Simulation summary

An O atom (bonded to 2 In and 2 Zn; 3.26 Å from the defect) at an O vacancy holding two H (charge +2; as one H on metal and a hydroxyl; the missing O was bonded to 2 In, 1 Ga and 1 Zn; nearest metals Ga at 2.0 Å, In at 2.2 Å, Zn at 2.5 Å, In at 2.5 Å and Zn at 3.2 Å) in amorphous InGaZnO₄ was studied in r²SCAN (remark: not checked against measurements; a learned potential made the glass; without the cell's charged background, about 0.2 eV higher per unit of positive charge; with the core hole its sign may differ), where its O 1s binding energy shift in the initial-state approximation, relative to the O mean in the pristine film equals 0.15 eV and its initial-state O 1s core-level binding energy shift relative to the same atom in the defect-free structure equals 0.22 eV. Within r²SCAN, an O atom (bonded to 3 Zn; 2.10 Å from the defect) at interstitial H (charge -1; as a hydroxyl; nearest metals Zn at 2.5 Å, Zn at 2.6 Å, Zn at 2.7 Å, Zn at 3.0 Å and Zn at 3.0 Å) in amorphous Ga-Zn oxide (Ga:Zn = 1:5) (remark: not checked against measurements; a learned potential made the glass; it may ionize in a larger cell; metals trap two of the electrons, and in HSE06 such forms are almost never as stable as charge +1; without the cell's charged background, about 0.2 eV higher per unit of positive charge; with the core hole its sign may differ) is found to have an O 1s binding energy shift in the initial-state approximation, relative to the O mean in the pristine film of -0.80 eV and an initial-state O 1s core-level binding energy shift relative to the same atom in the defect-free structure of 0.26 eV. The model's only O atom bonded to three Hf and two W in the monoclinic HfO2(010) in a stack of monoclinic HfO2(010) between W(110) electrodes was studied in PBEsol on r2SCAN geometries (remark: atoms' shifts narrowly missed their lab check; one small model of the interface; the shift's zero is unsure by a few tenths of an eV), where its initial-state O 1s binding-energy shift (relative to the mean line 3 to 5.5 Å from the metal in the monoclinic HfO2(010)) equals 0.87 eV. An O atom (bonded to 4 In; 3.94 Å from the defect) at interstitial H (charge -1; as a hydroxyl; nearest metals Ga at 2.6 Å, In at 2.6 Å, Ga at 2.6 Å, In at 2.7 Å and Ga at 3.1 Å) in amorphous indium gallium zinc oxide with an atomic ratio of In:Ga:Zn = 2:2:1 was studied in r²SCAN (remark: not checked against measurements; a learned potential made the glass; it may ionize in a larger cell; metals trap two of the electrons, and in HSE06 such forms are almost never as stable as charge +1; without the cell's charged background, about 0.2 eV higher per unit of positive charge; with the core hole its sign may differ), where its O 1s binding energy shift in the initial-state approximation, relative to the O mean in the pristine film equals -0.28 eV and its initial-state O 1s core-level binding energy shift relative to the same atom in the defect-free structure equals -0.27 eV. Within r²SCAN, an O atom (bonded to 1 In and 3 Zn; 4.00 Å from the defect) at an O vacancy holding two H (charge +2; as one H on metal and a hydroxyl; the missing O was bonded to 2 Ga and 1 Zn; nearest metals Ga at 1.8 Å, Zn at 1.9 Å, Ga at 2.0 Å, Ga at 3.2 Å and Ga at 3.4 Å) in amorphous indium gallium zinc oxide with an atomic ratio of In:Ga:Zn = 1:1:4 (remark: not checked against measurements; a learned potential made the glass; without the cell's charged background, about 0.2 eV higher per unit of positive charge; with the core hole its sign may differ) is found to have an O 1s binding energy shift in the initial-state approximation, relative to the O mean in the pristine film of 0.12 eV and an initial-state O 1s core-level binding energy shift relative to the same atom in the defect-free structure of 0.03 eV. An O atom (bonded to 3 Ga; 3.60 Å from the defect) at interstitial H (charge +1; as a hydroxyl; nearest metals Zn at 2.5 Å, In at 2.5 Å, Ga at 2.5 Å, Zn at 2.6 Å and In at 2.7 Å) in amorphous indium gallium zinc oxide with an atomic ratio of In:Ga:Zn = 1:3:2 was studied in r²SCAN (remark: not checked against measurements; a learned potential made the glass; without the cell's charged background, about 0.2 eV higher per unit of positive charge; with the core hole its sign may differ), where its O 1s binding energy shift in the initial-state approximation, relative to the O mean in the pristine film equals 0.10 eV and its initial-state O 1s core-level binding energy shift relative to the same atom in the defect-free structure equals -0.23 eV. Within r²SCAN, an O atom (bonded to 3 Ga; 3.00 Å from the defect) at interstitial H (charge +1; as a hydroxyl; nearest metals Ga at 2.3 Å, Ga at 2.4 Å, Ga at 2.4 Å, Ga at 2.8 Å and Ga at 3.0 Å) in amorphous Ga₂O₃ (remark: not checked against measurements; a learned potential made the glass; without the cell's charged background, about 0.2 eV higher per unit of positive charge; with the core hole its sign may differ) is found to have an O 1s binding energy shift in the initial-state approximation, relative to the O mean in the pristine film of 0.17 eV and an initial-state O 1s core-level binding energy shift relative to the same atom in the defect-free structure of 0.14 eV. An O atom (bonded to 2 In and 1 Ga; 2.93 Å from the defect) at interstitial H (charge -1; as H on metal; nearest metals In at 1.9 Å, Ga at 2.4 Å, In at 2.6 Å, Ga at 2.9 Å and In at 3.0 Å) in amorphous InGaO_x (In/Ga = 2/1) was studied in r²SCAN (remark: not checked against measurements; a learned potential made the glass; usually not the lowest form at this charge; without the cell's charged background, about 0.2 eV higher per unit of positive charge; with the core hole its sign may differ), where its O 1s binding energy shift in the initial-state approximation, relative to the O mean in the pristine film equals 0.04 eV and its initial-state O 1s core-level binding energy shift relative to the same atom in the defect-free structure equals -0.03 eV. Within r²SCAN, an O atom (bonded to 2 In and 1 Ga; 2.19 Å from the defect) at an O vacancy holding one H (charge -1; as H on metal; the missing O was bonded to 4 In; nearest metals In at 2.0 Å, In at 2.1 Å, In at 2.2 Å, In at 2.8 Å and Ga at 3.3 Å) in amorphous In-Ga oxide (In:Ga = 1:2) (remark: not checked against measurements; a learned potential made the glass; metals trap two of the electrons, and in HSE06 such forms are almost never as stable as charge +1; without the cell's charged background, about 0.2 eV higher per unit of positive charge; with the core hole its sign may differ) is found to have an O 1s binding energy shift in the initial-state approximation, relative to the O mean in the pristine film of -0.50 eV and an initial-state O 1s core-level binding energy shift relative to the same atom in the defect-free structure of -0.12 eV. An O atom (neighbours Ga at 1.87 Å (which has 4 O), Ga at 1.90 Å (4 O), In at 2.23 Å (5 O), In at 2.62 Å (5 O); 2.4 Å from the defect) at an O vacancy holding one H (charge +1; as H on metal; the missing O was bonded to 3 In; nearest metals In at 2.0 Å, In at 2.2 Å, In at 2.2 Å, Ga at 3.0 Å and Zn at 3.1 Å) in amorphous indium gallium zinc oxide with an atomic ratio of In:Ga:Zn = 4:2:3 was studied in r²SCAN (remark: not checked against measurements; a learned potential made the glass; without the cell's charged background, about 0.2 eV higher per unit of positive charge; with the core hole its sign may differ), where its O 1s binding energy shift in the initial-state approximation, relative to the O mean in the pristine film equals 0.49 eV and its initial-state O 1s core-level binding energy shift relative to the same atom in the defect-free structure equals 0.59 eV. An O atom (bonded to 3 In and 1 Zn; 3.62 Å from the defect) at an O vacancy holding two H (charge +2; as one H on metal and a hydroxyl; the missing O was bonded to 2 In and 2 Zn; nearest metals In at 2.0 Å, Zn at 2.2 Å, In at 2.4 Å, Zn at 2.7 Å and Zn at 3.1 Å) in amorphous indium gallium zinc oxide with an atomic ratio of In:Ga:Zn = 3:1:1 was studied in r²SCAN (remark: not checked against measurements; a learned potential made the glass; without the cell's charged background, about 0.2 eV higher per unit of positive charge; with the core hole its sign may differ), where its O 1s binding energy shift in the initial-state approximation, relative to the O mean in the pristine film equals -0.19 eV and its initial-state O 1s core-level binding energy shift relative to the same atom in the defect-free structure equals 0.14 eV. An O atom (bonded to 1 Ga and 3 Zn; 3.85 Å from the defect) at an O vacancy (charge 0; the missing O was bonded to 1 In, 1 Ga and 2 Zn; nearest metals Ga at 1.7 Å, In at 1.8 Å, Zn at 1.9 Å, Zn at 2.8 Å and Zn at 2.9 Å) in amorphous indium gallium zinc oxide with an atomic ratio of In:Ga:Zn = 5:1:6 was studied in r²SCAN (remark: not checked against measurements; a learned potential made the glass; with the core hole its sign may differ), where its O 1s binding energy shift in the initial-state approximation, relative to the O mean in the pristine film equals 0.28 eV and its initial-state O 1s core-level binding energy shift relative to the same atom in the defect-free structure equals 0.00 eV. An O atom (bonded to 2 In and 2 Zn; 3.10 Å from the defect) at interstitial H (charge -1; as H on metal; nearest metals In at 1.7 Å, Ga at 2.6 Å, Zn at 2.7 Å, Ga at 2.8 Å and Zn at 3.1 Å) in amorphous In-Ga-Zn oxide (In:Ga:Zn = 2:1:3) was studied in r²SCAN (remark: not checked against measurements; a learned potential made the glass; usually not the lowest form at this charge; includes a lasting rearrangement of the glass; without the cell's charged background, about 0.2 eV higher per unit of positive charge; with the core hole its sign may differ), where its O 1s binding energy shift in the initial-state approximation, relative to the O mean in the pristine film equals -0.27 eV and its initial-state O 1s core-level binding energy shift relative to the same atom in the defect-free structure equals 0.03 eV. Within r²SCAN, an O atom (bonded to 1 In and 3 Zn; 2.68 Å from the defect) at an O vacancy (charge 0; the missing O was bonded to 1 In, 1 Ga and 2 Zn; nearest metals Ga at 1.7 Å, In at 1.9 Å, Zn at 2.4 Å, Zn at 2.9 Å and Zn at 2.9 Å) in amorphous In-Ga-Zn oxide (In:Ga:Zn = 3:1:2) (remark: not checked against measurements; a learned potential made the glass; includes a lasting rearrangement of the glass; with the core hole its sign may differ) is found to have an O 1s binding energy shift in the initial-state approximation, relative to the O mean in the pristine film of 0.44 eV and an initial-state O 1s core-level binding energy shift relative to the same atom in the defect-free structure of 0.14 eV. Within r²SCAN, an O atom (bonded to 3 Ga; 2.34 Å from the defect) at interstitial H (charge -1; as a hydroxyl; nearest metals Ga at 2.3 Å, Ga at 2.4 Å, Ga at 2.4 Å, Ga at 2.9 Å and Ga at 3.0 Å) in amorphous Ga-Zn oxide (Ga:Zn = 5:1) (remark: not checked against measurements; a learned potential made the glass; metals trap two of the electrons, and in HSE06 such forms are almost never as stable as charge +1; without the cell's charged background, about 0.2 eV higher per unit of positive charge; with the core hole its sign may differ) is found to have an O 1s binding energy shift in the initial-state approximation, relative to the O mean in the pristine film of -0.14 eV and an initial-state O 1s core-level binding energy shift relative to the same atom in the defect-free structure of -0.11 eV. Within r²SCAN, an O atom (bonded to 2 Ga and 1 Zn; 3.08 Å from the defect) at an O vacancy (charge 0; the missing O was bonded to 1 In, 1 Ga and 1 Zn; nearest metals Ga at 1.7 Å, In at 1.8 Å, Zn at 2.5 Å, Zn at 3.3 Å and Zn at 3.5 Å) in amorphous indium gallium zinc oxide with an atomic ratio of In:Ga:Zn = 1:3:6 (remark: not checked against measurements; a learned potential made the glass; with the core hole its sign may differ) is found to have an O 1s binding energy shift in the initial-state approximation, relative to the O mean in the pristine film of -0.08 eV and an initial-state O 1s core-level binding energy shift relative to the same atom in the defect-free structure of -0.15 eV. Within r²SCAN, an O atom (bonded to 1 In and 3 Zn; 3.79 Å from the defect) at interstitial H (charge -1; as a hydroxyl; nearest metals Zn at 2.3 Å, Zn at 2.4 Å, In at 2.5 Å, Zn at 2.8 Å and Zn at 3.1 Å) in amorphous In-Ga-Zn oxide (In:Ga:Zn = 1:1:2) (remark: not checked against measurements; a learned potential made the glass; metals trap two of the electrons, and in HSE06 such forms are almost never as stable as charge +1; without the cell's charged background, about 0.2 eV higher per unit of positive charge; with the core hole its sign may differ) is found to have an O 1s binding energy shift in the initial-state approximation, relative to the O mean in the pristine film of 0.48 eV and an initial-state O 1s core-level binding energy shift relative to the same atom in the defect-free structure of 0.04 eV. An O atom (neighbours Zn at 1.93 Å (which has 4 O), Zn at 1.96 Å (4 O), Zn at 2.01 Å (4 O), In at 2.22 Å (6 O)) in amorphous InZnO_x (In/Zn = 1/1) (no defects, quench #3) was studied in r²SCAN (remark: not checked against measurements; a learned potential made the glass), where its O 1s binding energy shift in the initial-state approximation, relative to the O mean in the pristine film equals -0.21 eV. Within r²SCAN, an O atom (bonded to 1 In and 2 Ga; 2.68 Å from the defect) at an O vacancy holding two H (charge 0; as two H on metals; the missing O was bonded to 1 In, 2 Ga and 1 Zn; nearest metals Zn at 1.9 Å, Ga at 2.0 Å, In at 2.2 Å, Ga at 3.0 Å and Ga at 3.2 Å) in amorphous indium gallium zinc oxide with an atomic ratio of In:Ga:Zn = 1:2:1 (remark: not checked against measurements; a learned potential made the glass; includes a lasting rearrangement of the glass; with the core hole its sign may differ) is found to have an O 1s binding energy shift in the initial-state approximation, relative to the O mean in the pristine film of -0.30 eV and an initial-state O 1s core-level binding energy shift relative to the same atom in the defect-free structure of -0.49 eV. Within r²SCAN, an O atom (bonded to 3 In and 1 Zn; 3.10 Å from the defect) at an O vacancy (charge +2; the missing O was bonded to 2 Ga and 1 Zn; nearest metals Zn at 2.1 Å, Ga at 2.3 Å, Ga at 2.8 Å, Zn at 3.1 Å and In at 3.1 Å) in amorphous indium gallium zinc oxide with an atomic ratio of In:Ga:Zn = 2:1:2 (remark: not checked against measurements; a learned potential made the glass; without the cell's charged background, about 0.2 eV higher per unit of positive charge; with the core hole its sign may differ) is found to have an O 1s binding energy shift in the initial-state approximation, relative to the O mean in the pristine film of 0.23 eV and an initial-state O 1s core-level binding energy shift relative to the same atom in the defect-free structure of 0.09 eV. Within r²SCAN, an O atom (bonded to 1 In and 2 Ga; 3.89 Å from the defect) at an O vacancy holding two H (charge +2; as one H on metal and a hydroxyl; the missing O was bonded to 3 In and 1 Zn; nearest metals Zn at 1.8 Å, In at 2.1 Å, In at 2.4 Å, In at 2.4 Å and Ga at 3.8 Å) in amorphous indium gallium zinc oxide with an atomic ratio of In:Ga:Zn = 2:1:1 (remark: not checked against measurements; a learned potential made the glass; without the cell's charged background, about 0.2 eV higher per unit of positive charge; with the core hole its sign may differ) is found to have an O 1s binding energy shift in the initial-state approximation, relative to the O mean in the pristine film of 0.31 eV and an initial-state O 1s core-level binding energy shift relative to the same atom in the defect-free structure of 0.12 eV. Within r²SCAN, an O atom (bonded to 2 In and 1 Zn; to 1 In and 3 Zn without the defect; 2.18 Å from the defect) at an O vacancy (charge +2; the missing O was bonded to 3 In; nearest metals In at 2.1 Å, In at 2.3 Å, In at 2.9 Å, Zn at 2.9 Å and Zn at 3.1 Å) in amorphous InZnO_x (In/Zn = 1/5) (remark: not checked against measurements; a learned potential made the glass; includes a lasting rearrangement of the glass; without the cell's charged background, about 0.2 eV higher per unit of positive charge; with the core hole its sign may differ) is found to have an O 1s binding energy shift in the initial-state approximation, relative to the O mean in the pristine film of 0.20 eV and an initial-state O 1s core-level binding energy shift relative to the same atom in the defect-free structure of 0.43 eV. Within r²SCAN, an O atom (bonded to 1 Ga and 2 Zn; to 1 Ga and 3 Zn without the defect; 3.48 Å from the defect) at interstitial H (charge -1; as a hydroxyl; nearest metals Ga at 2.3 Å, Zn at 2.3 Å, Zn at 2.4 Å, Zn at 2.6 Å and Zn at 2.7 Å) in amorphous GaZnO_x (Ga/Zn = 1/2) (remark: not checked against measurements; a learned potential made the glass; metals trap two of the electrons, and in HSE06 such forms are almost never as stable as charge +1; includes a lasting rearrangement of the glass; without the cell's charged background, about 0.2 eV higher per unit of positive charge; with the core hole its sign may differ) is found to have an O 1s binding energy shift in the initial-state approximation, relative to the O mean in the pristine film of -0.05 eV and an initial-state O 1s core-level binding energy shift relative to the same atom in the defect-free structure of -0.45 eV. Within r²SCAN, an O atom (bonded to 2 In and 2 Zn; 3.35 Å from the defect) at an O vacancy holding one H (charge +1; as H on metal; the missing O was bonded to 1 In and 3 Zn; nearest metals Zn at 1.9 Å, In at 2.1 Å, Zn at 2.3 Å, Zn at 2.8 Å and Zn at 3.2 Å) in amorphous In-Zn oxide (In:Zn = 1:3) (remark: not checked against measurements; a learned potential made the glass; without the cell's charged background, about 0.2 eV higher per unit of positive charge; with the core hole its sign may differ) is found to have an O 1s binding energy shift in the initial-state approximation, relative to the O mean in the pristine film of 0.07 eV and an initial-state O 1s core-level binding energy shift relative to the same atom in the defect-free structure of -0.12 eV. Within r²SCAN, an O atom (bonded to 1 In and 2 Ga; 3.89 Å from the defect) at interstitial H (charge -1; as a hydroxyl; nearest metals In at 2.6 Å, In at 2.7 Å, Ga at 2.8 Å, In at 2.8 Å and In at 3.0 Å) in amorphous InGaO_x (In/Ga = 1/1) (remark: not checked against measurements; a learned potential made the glass; the structure isn't a minimum in HSE06; metals trap two of the electrons, and in HSE06 such forms are almost never as stable as charge +1; includes a lasting rearrangement of the glass; without the cell's charged background, about 0.2 eV higher per unit of positive charge; with the core hole its sign may differ) is found to have an O 1s binding energy shift in the initial-state approximation, relative to the O mean in the pristine film of -0.52 eV and an initial-state O 1s core-level binding energy shift relative to the same atom in the defect-free structure of -0.07 eV. Within r²SCAN, an O atom (bonded to 3 In and 1 Zn; 2.89 Å from the defect) at interstitial H (charge -1; as H on metal; nearest metals In at 1.8 Å, In at 2.5 Å, In at 2.9 Å, Zn at 3.3 Å and Zn at 3.5 Å) in amorphous In-Ga-Zn oxide (In:Ga:Zn = 4:1:1) (remark: not checked against measurements; a learned potential made the glass; usually not the lowest form at this charge; includes a lasting rearrangement of the glass; without the cell's charged background, about 0.2 eV higher per unit of positive charge; with the core hole its sign may differ) is found to have an O 1s binding energy shift in the initial-state approximation, relative to the O mean in the pristine film of 0.17 eV and an initial-state O 1s core-level binding energy shift relative to the same atom in the defect-free structure of 0.00 eV. An O atom (bonded to 4 In; 2.95 Å from the defect) at an O vacancy (charge 0; the missing O was bonded to 3 In; nearest metals In at 1.4 Å, In at 2.1 Å, In at 2.4 Å, In at 3.3 Å and In at 3.3 Å) in amorphous InZnO_x (In/Zn = 2/1) was studied in r²SCAN (remark: not checked against measurements; a learned potential made the glass; with the core hole its sign may differ), where its O 1s binding energy shift in the initial-state approximation, relative to the O mean in the pristine film equals 0.34 eV and its initial-state O 1s core-level binding energy shift relative to the same atom in the defect-free structure equals 0.12 eV. Within r²SCAN, an O atom (bonded to 3 Ga; 3.16 Å from the defect) at an O vacancy (charge 0; the missing O was bonded to 1 In and 3 Ga; nearest metals Ga at 1.3 Å, In at 2.2 Å, Ga at 2.4 Å, Ga at 3.0 Å and In at 3.5 Å) in amorphous InGaO_x (In/Ga = 1/5) (remark: not checked against measurements; a learned potential made the glass; with the core hole its sign may differ) is found to have an O 1s binding energy shift in the initial-state approximation, relative to the O mean in the pristine film of 0.17 eV and an initial-state O 1s core-level binding energy shift relative to the same atom in the defect-free structure of -0.17 eV. Within r²SCAN, an O atom (bonded to 2 In and 1 Ga; 3.97 Å from the defect) at interstitial H (charge -1; as a hydroxyl; nearest metals In at 2.6 Å, In at 2.6 Å, In at 2.6 Å, In at 2.7 Å and In at 3.4 Å) in amorphous indium gallium zinc oxide with an atomic ratio of In:Ga:Zn = 10:1:1 (remark: not checked against measurements; a learned potential made the glass; it may ionize in a larger cell; metals trap two of the electrons, and in HSE06 such forms are almost never as stable as charge +1; without the cell's charged background, about 0.2 eV higher per unit of positive charge; with the core hole its sign may differ) is found to have an O 1s binding energy shift in the initial-state approximation, relative to the O mean in the pristine film of -0.03 eV and an initial-state O 1s core-level binding energy shift relative to the same atom in the defect-free structure of -0.01 eV.